First-principles data

PBE0-D3(BJ) predicts that the gas-phase reaction MoCl4(PMe3)2 → MoCl3(PMe3)2 + Cl has a r(Mo-Cl), leaving ligand, reactant geometry of 2.349 angstrom, a total Wiberg-Mayer bond order to the leaving ligand of 0.75, an inverse compliance constant of the breaking bond of 159 N/m, a sum of Bader atomic charges over the leaving ligand in the reactant of -0.58 e and a De to unrelaxed fragments of 355 kJ mol⁻¹.